model SiOCH: methylated a-SiO₂, 2.8 Si-CH₃ nm⁻², 1.4 OH nm⁻², inhibitor layer of butyltrihydroxysilane (bound by Si(nBu)(OH)3 → SiC4H11O3* + H*, opening a bond of the surface), cell footprint 1.45 nm²
functional: r2SCAN+rVV10
remark: this method missed its lab check on layers' densities and losses; one patch of a glass that a learned potential made; the slab may have a lower form
number of molecules per unit area at saturation (until sites run out or further molecules gain over 0.5 eV less than the first): 2.8 molecules per nm²